First-principles data

formula, case, method, remark, result
PH3(ads) → PH2(ads) + H(ads) on the Mo(110) surface, -, harmonic transition-state theory on rev-vdW-DF2, "this method missed its lab check on barriers; no saddle, as the path falls straight to the products; a reactant or product has no intact minimum; further bonds break past the saddle", "300 °C reverse rate constant per site at unit coverages, log10(k/s⁻¹) 3.3"
dissociation of adsorbed Co(CH3N(CH2)CH2CH2N(CH3)CH3) into adsorbed Co and adsorbed CH3N(CH2)CH2CH2N(CH3)CH3 on Al/Co-terminated CoAl(110), -, harmonic transition-state theory on RPBE//rev-vdW-DF2, may include the slab's own magnetism; the program warned about an electronic state; DFT didn't follow the whole path; the saddle is mainly another motion than the bond's breaking, "300 °C reverse rate constant per site at unit coverages, log10(k/s⁻¹) 5.9"
the reaction cyclo[CH(SiCl3)CHCHCHCH]* → (Cp)* + SiCl3* on Si-terminated tetragonal MoSi2(112), -, harmonic transition-state theory on optB88-vdW//rev-vdW-DF2, the same calculation in rev-vdW-DF2 missed its lab check on barriers; the surface itself rearranges; the saddle is mainly another motion than the bond's breaking, "300 °C reverse rate constant per site at unit coverages, log10(k/s⁻¹) -1.8"
Si2H6* → SiH3SiH2* + H* on Si-terminated C54-TiSi2(111) with 10.3 Cl/nm² preadsorbed, cell cross-section 1.36 nm^2, harmonic transition-state theory on rev-vdW-DF2, "this method missed its lab check on clean surfaces' barriers; the surface itself rearranges; the layer rearranges into a lower form than its reference; an adsorbed state may be short-lived; the layer rearranges into a higher form than its reference, and a lower one may exist; the layer has a lower arrangement that the search missed; the barrier may be too high, as the path starts above the reactants' lowest state; counts from the reactant's rearranged layer; the top may be too high, as its layer is in a higher form than the reactant's; may include a further rebuilding of the surface", "300 °C reverse rate constant per site at unit coverages, log10(k/s⁻¹) -2.7"
reaction Ru(Me-amd)(CO)* → Ru(Me-amd)* + CO* on Ru(10-11), "Me-amd: N,N'-dimethylacetamidinate", harmonic transition-state theory on rev-vdW-DF2, this method missed its lab check on barriers, "300 °C reverse rate constant per site at unit coverages, log10(k/s⁻¹) 8.1"
"PtCl2(CO)2(ad) + H(ad) → PtCl(CO)2(ad) + HCl(ad) on PtSi(011) (Si termination, b < a < c)", -, harmonic transition-state theory on RPBE//rev-vdW-DF2, a bond is so stretched that an adsorbate may be little more than its pieces; further bonds break past the saddle, "300 °C reverse rate constant per site at unit coverages, log10(k/s⁻¹) 8.2"
splitting of surface-bound Mo(NH3)I into surface-bound Mo(NH2)I and one hydrogen adatom on the (001) face of beta-Mo2N terminated by molybdenum and nitrogen, -, harmonic transition-state theory on RPBE//rev-vdW-DF2, the program warned about an electronic state, "300 °C reverse rate constant per site at unit coverages, log10(k/s⁻¹) -1.5"
reaction HCl* + O* → OH* + Cl* on Al-terminated θ-CuAl2(001) precovered with 13.7 O per nm², cell cross-section 1.46 nm^2, harmonic transition-state theory on RPBE//rev-vdW-DF2, "the surface itself rearranges; the layer rearranges into a lower form than its reference; the layer has a lower arrangement that the search missed; the layer rearranges into a higher form than its reference, and a lower one may exist; may include a further rebuilding of the surface; the path may rise further; only an estimate, as no saddle converged; may be too fast, as any rise to the separated fragments isn't counted", "300 °C reverse rate constant per site at unit coverages, log10(k/s⁻¹) -11.9"
reaction Rh(EtCp)(chd)* → Rh(cyclo[CH2CHCHCHCHCH])(EtCp)* + H* on Rh(211), "chd: 1,3-cyclohexadiene", harmonic transition-state theory on RPBE//rev-vdW-DF2, a bond is so stretched that an adsorbate may be little more than its pieces; further bonds break past the saddle, "300 °C reverse rate constant per site at unit coverages, log10(k/s⁻¹) -6.5"
the reaction Ta(C2H5)F4* + H* → TaF4* + C2H6* on Al-terminated Al3Ta(110), -, harmonic transition-state theory on r²SCAN+rVV10//rev-vdW-DF2, the same calculation in rev-vdW-DF2 missed its lab check on barriers, "300 °C reverse rate constant per site at unit coverages, log10(k/s⁻¹) 2.6"
reaction AlH2(Cp)* → AlH(Cp)* + H* on Al/Ir-terminated IrAl(110), -, harmonic transition-state theory on r²SCAN+rVV10//rev-vdW-DF2, the same calculation in rev-vdW-DF2 missed its lab check on barriers; the saddle has no imaginary mode on a rigid slab, "300 °C reverse rate constant per site at unit coverages, log10(k/s⁻¹) 10.7; log10 of the probability of reaction per surface impingement from the gas at 300 °C 0.0"
SiH(CH3)2(ads) → Si(CH3)2(ads) + H(ads) on the Ni(111) surface, -, harmonic transition-state theory on r²SCAN+rVV10//rev-vdW-DF2, the same calculation in rev-vdW-DF2 missed its lab check on barriers, "300 °C reverse rate constant per site at unit coverages, log10(k/s⁻¹) 11.6"
decomposition of chemisorbed or physisorbed Ti(NH3)Br2 to surface-bound Ti(NH3)Br and Br on N/Ti-terminated TiN(100), -, harmonic transition-state theory on r²SCAN+rVV10//rev-vdW-DF2, the same calculation in rev-vdW-DF2 missed its lab check on barriers; a lower minimum than the products' lies just after the saddle, "300 °C reverse rate constant per site at unit coverages, log10(k/s⁻¹) 13.1"
reaction Si(CH3)3(N(C(CH3)(NCH(CH3)2))(CH(CH3)2))* → Si(CH3)2(N(C(CH3)(NCH(CH3)2))(CH(CH3)2))* + CH3* on Cu(111), -, harmonic transition-state theory on RPBE//rev-vdW-DF2, the surface itself rearranges, "300 °C reverse rate constant per site at unit coverages, log10(k/s⁻¹) -0.6; log10 of the probability of reaction per surface impingement from the gas at 300 °C -36.9"